Relaxed structures from a DFT study of interstitial H near the interface of HfSiO4 on Si(001)

They can include metastable forms and reference structures, such as a clean host or a free molecule. Learned potentials proposed many of the starting structures, and made any amorphous part.

A periodic cell (H5Hf19O88Si123, charge +1), relaxed in HSE06:
235
Lattice="10.8885 0 0 0 10.8885 0 -1.2979 0.0441 32.6726" pbc="T T T"
O 9.243 1.429 0.14
O 1.195 3.937 0.092
O 3.59 6.811 0.088
Si 4.82 5.768 0.447
Si 0.239 5.218 0.482
Si 5.625 10.245 0.474
Si 8.098 2.498 0.62
Si 10.342 0.351 0.705
Si 2.55 7.917 0.74
Si 7.426 8.653 0.65
Si 2.27 2.883 0.766
Si 9.316 4.175 1.74
Si 6.483 1.241 1.774
Si 6.447 6.868 1.805
Si 3.842 4.146 1.914
Si 3.839 9.524 1.87
Si 9.186 9.574 1.9
Si 1.035 1.411 2.062
Si 1.099 6.725 2.075
Si 7.886 5.486 3.099
Si 5.192 2.684 3.16
Si 10.556 8.175 3.236
Si 2.464 10.882 3.243
Si 7.854 0.03 3.291
Si 10.572 2.846 3.3
Si 5.123 8.145 3.291
Si 2.506 5.427 3.394
Si 6.564 4.083 4.508
Si 3.808 1.382 4.584
Si 9.224 1.424 4.614
Si 9.192 6.814 4.574
Si 1.082 9.521 4.583
Si 6.5 9.53 4.627
Si 1.079 4.1 4.691
Si 3.823 6.823 4.708
Si 10.616 0.031 5.925
Si 5.221 5.425 5.949
Si 5.148 0.02 5.966
Si 2.445 2.707 5.986
Si 7.88 2.768 5.964
Si 10.579 5.487 5.968
Si 2.427 8.193 5.996
Si 7.865 8.166 5.97
Si 1.079 1.353 7.343
Si 6.522 1.388 7.306
Si 3.826 4.089 7.303
Si 9.245 4.111 7.341
Si 1.059 6.831 7.33
Si 9.255 9.549 7.285
Si 3.794 9.555 7.35
Si 6.535 6.795 7.352
Si 7.888 0.012 8.643
Si 2.451 5.458 8.646
Si 2.437 0.012 8.72
Si -0.279 2.736 8.689
Si 5.177 2.743 8.67
Si 7.898 5.455 8.723
Si -0.287 8.201 8.669
Si 5.16 8.172 8.695
Si 3.833 1.393 10.031
Si 9.221 1.365 10.029
Si 1.115 4.103 10.026
Si 3.782 6.807 10.047
Si 9.264 6.846 10.046
Si 6.551 9.541 10.035
Si 6.518 4.085 10.066
Si 1.069 9.522 10.061
Si 5.193 0.031 11.38
Si 7.858 2.697 11.419
Si 2.503 2.766 11.387
Si -0.241 5.485 11.368
Si 5.155 5.462 11.409
Si 2.428 8.158 11.427
Si 7.902 8.185 11.42
Si -0.312 10.889 11.379
Si 1.112 1.365 12.635
Si 9.26 4.113 12.658
Si 3.838 9.549 12.709
Si 6.497 1.348 12.841
Si 3.842 4.108 12.823
Si 1.08 6.8 12.824
Si 6.519 6.821 12.762
Si 9.244 9.549 12.806
Si -0.214 2.759 13.922
Si 7.885 5.402 14.05
Si 2.443 10.904 14.007
Si 5.184 8.238 14.117
Si 5.163 2.734 14.238
Si 2.483 5.465 14.192
Si -0.304 8.169 14.173
Si 7.859 10.86 14.204
Si 9.335 1.445 15.279
Si 1.067 4.042 15.418
Si 1.169 9.542 15.434
Si 3.664 1.364 15.493
Si 9.125 6.817 15.457
Si 3.889 6.856 15.52
Si 6.622 4.07 15.56
Si 6.525 9.481 15.663
Si -0.116 0.197 16.602
Si -0.463 5.301 16.627
Si 5.653 5.872 16.696
Si 8.377 2.973 16.765
Si 2.764 8.463 16.835
Si 4.888 10.761 16.796
Si 2.018 2.441 16.873
Si 7.337 7.55 16.872
O 9.38 4.195 17.247
O 0.902 1.279 17.383
O 3.854 9.609 17.553
H 9.983 10.351 17.619
O 0.348 6.116 17.784
O 5.348 0.809 18.069
O 8.212 2.058 18.079
H 5.263 5.528 18.087
O 2.2 8.059 18.332
O 2.369 2.984 18.361
O 7.627 7.576 18.497
Hf 0.647 7.118 19.401
O 3.143 0.636 19.6
Si 4.771 0.993 19.553
O -0.327 0.442 19.825
O 9.964 8.523 19.776
Hf 3.234 9.399 19.829
Hf 8.829 1.738 19.916
Hf 1.502 2.087 19.942
O 9.799 5.89 20.076
O 5.089 2.429 20.186
O -0.127 3.264 20.175
O 7.458 0.45 20.267
O 4.33 5.022 20.272
Hf 8.231 7.34 20.347
O 4.161 7.754 20.341
O 1.306 9.243 20.259
O 5.189 10.526 20.415
O 8.31 3.627 20.475
Si -0.198 9.836 20.477
O 1.987 6.316 20.597
Si 9.695 4.38 20.757
Si 3.587 6.331 20.881
Si 4.238 3.566 20.985
O 2.7 3.142 21.071
O 7.645 9.075 21.255
Si 6.605 10.4 21.388
O 6.873 6.433 21.627
O 1.381 0.958 21.884
O -0.555 9.847 22.046
O 3.165 9.801 22.04
O 9.367 1.585 22.079
O 9.893 4.71 22.343
O 9.208 7.354 22.367
O 4.939 3.8 22.475
O 4.006 6.382 22.466
O 6.902 0.609 22.619
O 5.74 9.315 22.557
Si 2.665 0.331 22.704
O 3.825 1.38 22.93
Si 8.099 1.554 23.104
Hf 6.066 5.446 23.236
Si 9.505 6.011 23.24
Hf 7.364 8.147 23.186
Hf -0.139 0.333 23.304
Hf 4.081 8.306 23.284
O 7.485 3.042 23.482
O 8.027 5.829 23.946
O 2.072 7.905 23.927
O 5.726 7.238 24.049
H 8.073 3.55 24.052
O 1.861 10.882 24.087
Hf 4.543 2.697 24.237
O -0.128 6.229 24.225
O 8.973 0.957 24.347
O 7.857 9.238 24.662
Si 1.267 6.788 24.824
O 5.709 1.334 24.977
O -0.214 9.983 24.952
O 5.524 4.458 25.094
O 2.309 5.579 25.128
O 3.946 9.216 25.13
O 2.964 3.08 25.35
Hf 1.742 9.42 25.736
Hf 8.915 10.325 25.855
Si 2.463 4.37 26.197
O 0.983 7.66 26.153
Si 5.918 1.117 26.545
Si 4.515 9.286 26.668
O 7.445 0.703 26.918
O -1.06 1.163 26.967
O 1.027 4.254 26.951
O 5.049 10.755 27.013
O 5.63 8.183 27.053
O 5.593 2.533 27.218
Hf 5.664 4.464 27.199
O 1.163 10.61 27.207
O 3.547 4.651 27.402
O 8.98 9.149 27.428
O 3.14 9.13 27.479
O 7.594 4.718 27.708
Si 0.201 0.763 27.845
O 1.12 2.003 28.404
O 5.154 6.156 28.62
Si 5.77 7.663 28.611
Hf 8.392 1.104 28.698
Hf 0.564 4.085 28.797
O 9.527 3.196 28.872
Si 8.455 8.885 28.927
Si 8.61 4.593 28.965
O 7.35 7.689 28.994
O 3.534 0.848 29.061
O -0.954 5.591 29.059
O -0.602 0.299 29.202
O 5.224 3.825 29.51
O 7.828 10.268 29.465
Si 2.306 1.693 29.58
O 1.583 5.704 29.649
O 4.871 8.575 29.567
O 7.119 2.079 29.746
Hf 3.644 5.053 29.712
Hf 3.333 9.798 29.713
O -1.111 8.501 29.848
O 2.393 3.307 29.883
O 1.604 8.786 29.931
O 7.685 4.548 30.3
Si 6.511 3.401 30.41
Hf 0.147 7.006 30.429
O 1.583 0.653 30.6
Hf 0.183 10.093 30.765
O 3.953 5.385 31.588
O 3.848 10.26 31.589
O -0.964 6.083 31.74
O 6.102 3.18 31.945
H 6.55 8.301 31.952
O 0.405 8.41 32.065
O -1.042 10.788 32.07
H 1.662 2.228 32.334

A periodic cell (H5Hf19O88Si123, charge -1), relaxed in HSE06:
235
Lattice="10.8885 0 0 0 10.8885 0 -1.2979 0.0441 32.6726" pbc="T T T"
O 1.199 3.933 0.117
O 3.603 6.818 0.119
O 9.259 1.425 0.183
Si 4.833 5.77 0.441
Si 0.253 5.226 0.478
Si 5.624 10.244 0.46
Si 10.358 0.34 0.72
Si 8.117 2.5 0.652
Si 2.551 7.924 0.74
Si 7.432 8.657 0.653
Si 2.283 2.885 0.778
Si 6.486 1.237 1.776
Si 9.335 4.183 1.753
Si 6.455 6.871 1.807
Si 3.853 4.155 1.919
Si 3.845 9.527 1.872
Si 9.188 9.572 1.911
Si 1.047 1.412 2.072
Si 1.106 6.729 2.079
Si 7.893 5.491 3.1
Si 5.198 2.686 3.159
Si 10.56 8.174 3.239
Si 2.475 10.884 3.247
Si 7.854 0.03 3.296
Si 10.583 2.849 3.307
Si 5.128 8.149 3.29
Si 2.511 5.431 3.397
Si 6.567 4.088 4.505
Si 3.813 1.388 4.585
Si 9.226 1.429 4.612
Si 9.193 6.819 4.577
Si 1.084 9.526 4.58
Si 6.501 9.533 4.629
Si 1.085 4.105 4.696
Si 3.825 6.83 4.707
Si 10.616 0.035 5.921
Si 5.221 5.43 5.945
Si 5.149 0.026 5.965
Si 2.449 2.711 5.987
Si 7.879 2.774 5.96
Si 10.579 5.492 5.966
Si 2.426 8.199 5.992
Si 7.865 8.171 5.97
Si 1.076 1.358 7.337
Si 6.519 1.396 7.302
Si 3.825 4.097 7.3
Si 9.241 4.118 7.336
Si 1.054 6.841 7.323
Si 6.532 6.801 7.348
Si 3.79 9.564 7.344
Si 9.253 9.556 7.281
Si 7.886 0.02 8.635
Si 2.445 5.469 8.634
Si 2.432 0.02 8.714
Si -0.283 2.742 8.679
Si 5.173 2.751 8.666
Si 7.893 5.461 8.718
Si -0.291 8.209 8.666
Si 5.153 8.181 8.684
Si 3.822 1.404 10.025
Si 9.216 1.375 10.017
Si 1.107 4.114 10.009
Si 3.771 6.821 10.033
Si 9.255 6.855 10.039
Si 6.542 9.552 10.021
Si 6.511 4.095 10.06
Si 1.064 9.532 10.055
Si 5.184 0.04 11.366
Si 7.85 2.703 11.408
Si 2.493 2.787 11.374
Si -0.251 5.487 11.353
Si 5.139 5.476 11.393
Si 2.421 8.169 11.42
Si 7.886 8.195 11.407
Si -0.317 10.903 11.367
Si 1.1 1.391 12.62
Si 9.248 4.119 12.646
Si 6.492 6.836 12.746
Si 3.833 9.563 12.7
Si 6.483 1.359 12.827
Si 3.83 4.128 12.812
Si 1.07 6.8 12.803
Si 9.229 9.564 12.78
Si -0.233 2.768 13.921
Si 2.446 0.052 13.981
Si 7.852 5.406 14.018
Si -0.324 8.17 14.128
Si 5.17 8.25 14.12
Si 5.155 2.755 14.22
Si 2.469 5.478 14.188
Si 7.842 10.867 14.184
Si 9.298 1.456 15.269
Si 1.15 9.557 15.349
Si 1.055 4.049 15.411
Si 9.083 6.829 15.4
Si 3.669 1.397 15.481
Si 3.856 6.883 15.524
Si 6.611 4.083 15.553
Si 6.522 9.498 15.658
Si -0.144 0.176 16.542
Si -0.498 5.327 16.568
Si 5.63 5.889 16.68
Si 8.359 2.974 16.79
Si 2.731 8.543 16.792
Si 4.898 10.799 16.791
Si 1.999 2.436 16.87
Si 7.33 7.555 16.869
O 9.362 4.217 17.203
O 0.899 1.246 17.257
O 3.85 9.648 17.447
O 0.288 6.233 17.648
H 9.986 10.318 17.573
O 5.361 0.813 18.079
O 8.2 2.068 18.094
H 5.247 5.521 18.064
O 2.052 8.242 18.237
O 2.324 2.95 18.355
O 7.65 7.553 18.47
Hf 0.571 7.224 19.299
O 3.152 0.646 19.557
Si 4.775 1.007 19.573
O -0.342 0.49 19.795
O 9.903 8.604 19.793
Hf 3.184 9.441 19.917
Hf 8.811 1.742 19.984
Hf 1.498 2.1 20.033
O 9.819 5.92 19.993
O 4.149 7.747 19.99
O 5.066 2.46 20.193
O -0.129 3.277 20.155
O 4.325 5.066 20.206
O 7.455 0.413 20.282
O 1.945 6.297 20.283
O 1.249 9.236 20.303
O 8.314 3.69 20.402
Hf 8.252 7.325 20.357
O 5.17 10.542 20.45
Si -0.237 9.904 20.537
Si 9.707 4.418 20.703
Si 3.52 6.404 20.674
Si 4.233 3.645 20.976
O 2.7 3.202 21.082
O 7.572 9.008 21.255
Si 6.59 10.373 21.419
O 7.046 6.262 21.652
O 1.45 0.884 21.774
O 3.183 9.73 22.034
O 9.197 1.696 22.092
O -0.618 10.041 22.065
O 3.642 6.628 22.249
O 9.93 4.768 22.271
O 9.279 7.387 22.347
O 4.887 3.909 22.465
O 6.824 0.568 22.64
O 5.718 9.234 22.597
Si 2.653 0.27 22.69
O 3.825 1.322 22.934
Si 7.93 1.657 23.127
Si 9.646 6.053 23.211
Hf 7.334 8.017 23.18
Hf 6.534 5.064 23.313
Hf 4.121 8.194 23.343
Hf -0.19 0.573 23.426
O 7.197 3.077 23.393
H 0.434 2.295 23.83
O 5.727 6.965 23.894
O 8.236 5.9 24.038
O 2.086 7.969 24.033
O 1.854 10.818 24.059
Hf 4.614 2.66 24.152
O 0.026 6.202 24.174
O 8.787 0.973 24.362
O 7.843 9.09 24.688
Si 1.327 6.81 24.888
O 5.674 1.296 25.048
O -0.244 10.107 25.04
O 5.637 4.416 25.17
O 2.416 5.653 25.231
O 3.95 9.199 25.207
O 3.11 3.128 25.343
Hf 1.687 9.454 25.696
Hf 8.819 10.323 25.8
Si 2.547 4.369 26.204
O 0.937 7.687 26.19
Si 5.889 1.1 26.608
Si 4.5 9.275 26.727
O 7.413 0.655 26.965
O 9.805 1.162 26.994
O 1.102 4.234 26.95
O 5.642 8.19 27.109
O 5.016 10.748 27.108
Hf 5.714 4.431 27.185
O 1.225 10.635 27.245
O 5.641 2.507 27.326
O 8.955 9.188 27.436
O 3.598 4.62 27.458
O 3.161 9.086 27.591
O 7.626 4.725 27.746
Si 0.199 0.758 27.83
O 1.107 1.998 28.434
Hf 8.402 1.079 28.698
O 5.188 6.14 28.659
Si 5.789 7.651 28.652
Hf 0.596 4.08 28.779
O 9.562 3.208 28.895
Si 8.462 8.892 28.929
Si 8.641 4.595 28.99
O 7.371 7.684 29.031
O 3.515 0.831 29.114
O -0.925 5.602 29.075
O -0.591 0.279 29.202
O 7.845 10.26 29.521
Si 2.284 1.683 29.609
O 5.245 3.801 29.594
O 4.898 8.544 29.641
Hf 3.683 5.029 29.696
O 1.61 5.704 29.654
Hf 3.339 9.755 29.673
O 7.183 2.072 29.815
O -1.095 8.493 29.841
O 2.394 3.299 29.903
O 1.598 8.768 29.956
O 7.724 4.55 30.337
Si 6.556 3.397 30.447
Hf 0.167 7.001 30.401
O 1.549 0.673 30.653
Hf 0.182 10.09 30.758
O 3.962 5.387 31.6
O 3.84 10.252 31.594
O -0.945 6.087 31.748
O 6.141 3.195 31.991
H 6.57 8.298 31.962
O 0.404 8.408 32.08
O -1.037 10.768 32.092
H 1.68 2.228 32.355

A periodic cell (H5Hf19O88Si123, net moment 1 μB), relaxed in HSE06:
235
Lattice="10.8885 0 0 0 10.8885 0 -1.2979 0.0441 32.6726" pbc="T T T"
O 1.194 3.931 0.114
O 3.604 6.82 0.126
O 9.254 1.427 0.183
Si 4.833 5.77 0.438
Si 0.252 5.228 0.469
Si 5.623 10.244 0.454
Si 8.114 2.503 0.646
Si 7.431 8.656 0.643
Si 10.355 0.342 0.716
Si 2.549 7.926 0.737
Si 2.279 2.883 0.771
Si 9.334 4.184 1.746
Si 6.484 1.236 1.768
Si 6.454 6.872 1.8
Si 3.85 4.153 1.911
Si 3.844 9.528 1.867
Si 9.185 9.572 1.902
Si 1.043 1.413 2.068
Si 1.104 6.728 2.073
Si 7.891 5.492 3.092
Si 5.195 2.684 3.15
Si 10.557 8.173 3.23
Si 2.472 10.883 3.24
Si 7.852 0.029 3.286
Si 10.58 2.851 3.301
Si 5.127 8.148 3.283
Si 2.509 5.429 3.389
Si 6.564 4.087 4.492
Si 3.811 1.387 4.575
Si 9.222 1.427 4.602
Si 9.191 6.818 4.567
Si 1.08 9.525 4.569
Si 6.499 9.532 4.619
Si 1.084 4.105 4.687
Si 3.823 6.828 4.696
Si 10.612 0.033 5.911
Si 5.219 5.427 5.935
Si 5.146 0.024 5.956
Si 2.446 2.709 5.979
Si 7.875 2.772 5.951
Si 10.576 5.492 5.958
Si 2.423 8.198 5.982
Si 7.863 8.169 5.961
Si 1.073 1.355 7.323
Si 6.516 1.394 7.29
Si 3.824 4.095 7.288
Si 9.238 4.116 7.323
Si 1.052 6.84 7.312
Si 6.529 6.799 7.334
Si 3.786 9.562 7.33
Si 9.25 9.553 7.269
Si 7.881 0.017 8.627
Si 2.444 5.468 8.626
Si 2.428 0.017 8.704
Si -0.286 2.738 8.669
Si 5.169 2.748 8.659
Si 7.889 5.458 8.709
Si -0.294 8.206 8.658
Si 5.15 8.179 8.674
Si 3.817 1.399 10.013
Si 9.213 1.371 10.004
Si 1.105 4.111 9.994
Si 6.508 4.092 10.047
Si 3.77 6.82 10.02
Si 9.25 6.852 10.025
Si 1.063 9.528 10.041
Si 6.536 9.549 10.007
Si -0.252 5.483 11.345
Si 5.177 0.036 11.363
Si 7.848 2.699 11.401
Si 2.488 2.784 11.37
Si 5.138 5.473 11.387
Si 2.421 8.168 11.415
Si 7.88 8.19 11.399
Si -0.321 10.897 11.361
Si 1.097 1.384 12.607
Si 9.244 4.119 12.631
Si 6.486 6.837 12.736
Si 3.83 9.559 12.695
Si 6.479 1.356 12.813
Si 3.828 4.125 12.799
Si 1.07 6.795 12.788
Si 9.223 9.556 12.765
Si -0.241 2.762 13.928
Si 2.439 0.051 13.99
Si 7.852 5.401 14.023
Si -0.325 8.163 14.121
Si 5.165 8.243 14.128
Si 5.155 2.755 14.216
Si 2.471 5.479 14.185
Si 7.834 10.859 14.174
Si 9.287 1.44 15.257
Si 1.141 9.545 15.339
Si 1.062 4.044 15.392
Si 9.081 6.831 15.389
Si 3.672 1.403 15.469
Si 6.608 4.08 15.549
Si 3.849 6.877 15.528
Si 6.525 9.493 15.648
Si -0.159 0.159 16.537
Si -0.494 5.324 16.581
Si 5.622 5.878 16.689
Si 8.359 2.957 16.798
Si 2.72 8.543 16.802
Si 4.896 10.8 16.797
Si 1.99 2.428 16.883
Si 7.329 7.544 16.886
O 0.893 1.236 17.21
O 9.367 4.203 17.18
O 3.845 9.649 17.406
O 0.287 6.232 17.647
H 9.98 10.313 17.581
O 5.361 0.802 18.085
O 8.208 2.052 18.095
H 5.239 5.502 18.07
O 2.03 8.251 18.234
O 2.306 2.934 18.363
O 7.654 7.549 18.475
Hf 0.574 7.225 19.314
O 3.155 0.641 19.561
Si 4.778 1.005 19.584
O -0.331 0.485 19.802
O 9.906 8.605 19.798
Hf 8.817 1.731 20.003
O 9.825 5.917 19.994
O 4.145 7.752 19.974
Hf 3.188 9.453 19.995
Hf 1.505 2.103 20.078
O 5.068 2.462 20.191
O -0.119 3.278 20.169
O 4.338 5.068 20.207
O 7.452 0.41 20.288
O 1.955 6.293 20.278
O 1.249 9.218 20.332
O 8.322 3.685 20.39
Hf 8.255 7.32 20.38
O 5.17 10.546 20.468
Si -0.236 9.899 20.552
Si 9.709 4.416 20.709
Si 3.53 6.407 20.672
Si 4.25 3.651 20.987
O 2.715 3.212 21.096
O 7.578 9.008 21.265
Si 6.595 10.371 21.437
O 7.054 6.259 21.658
O 1.464 0.876 21.79
O 9.201 1.694 22.092
O 3.189 9.736 22.069
O -0.62 10.045 22.077
O 3.651 6.643 22.243
O 9.922 4.766 22.277
O 9.289 7.386 22.344
O 4.904 3.913 22.473
O 6.832 0.571 22.65
O 5.723 9.232 22.607
Si 2.663 0.28 22.726
O 3.834 1.333 22.941
Si 7.94 1.658 23.138
Si 9.656 6.055 23.217
Hf 7.344 8.016 23.196
Hf 6.549 5.057 23.334
Hf -0.184 0.566 23.449
O 7.222 3.084 23.4
Hf 4.137 8.185 23.372
H 0.43 2.296 23.818
O 5.737 6.962 23.909
O 8.246 5.916 24.047
O 2.1 7.973 24.047
O 1.861 10.832 24.089
Hf 4.612 2.671 24.172
O 0.042 6.205 24.167
O 8.798 0.973 24.368
O 7.849 9.099 24.692
Si 1.336 6.812 24.895
O 5.674 1.303 25.052
O -0.237 10.104 25.057
O 5.641 4.417 25.173
O 2.426 5.654 25.232
O 3.964 9.21 25.211
O 3.103 3.127 25.353
Hf 1.696 9.451 25.724
Hf 8.825 10.325 25.816
Si 2.544 4.373 26.211
O 0.941 7.683 26.198
Si 5.892 1.107 26.613
Si 4.51 9.284 26.731
O 1.096 4.244 26.95
O 7.416 0.661 26.966
O 9.805 1.163 26.996
O 5.647 8.195 27.113
O 5.021 10.755 27.117
Hf 5.714 4.438 27.198
O 5.644 2.514 27.328
O 1.216 10.623 27.273
O 8.95 9.186 27.444
O 3.595 4.622 27.463
O 3.16 9.093 27.582
O 7.624 4.735 27.75
Si 0.196 0.763 27.84
O 1.109 2.005 28.429
Hf 8.397 1.09 28.704
O 5.182 6.148 28.661
Si 5.785 7.658 28.659
Hf 0.593 4.085 28.779
O 9.559 3.215 28.895
Si 8.454 8.899 28.938
Si 8.641 4.603 28.993
O 7.364 7.691 29.045
O 3.52 0.839 29.107
O -0.926 5.611 29.075
O -0.599 0.297 29.214
O 7.839 10.27 29.523
Si 2.288 1.688 29.602
O 5.247 3.811 29.588
O 4.887 8.553 29.64
Hf 3.678 5.035 29.695
O 1.609 5.708 29.654
Hf 3.33 9.766 29.669
O 7.179 2.08 29.822
O -1.1 8.503 29.847
O 2.394 3.303 29.903
O 1.593 8.768 29.951
O 7.725 4.559 30.341
Si 6.554 3.407 30.448
Hf 0.166 7.007 30.393
O 1.558 0.667 30.64
Hf 0.181 10.093 30.754
O 3.963 5.387 31.601
O 3.836 10.257 31.592
O -0.944 6.092 31.745
O 6.135 3.205 31.991
H 6.571 8.295 31.955
O 0.405 8.412 32.079
O -1.031 10.772 32.096
H 1.675 2.222 32.349
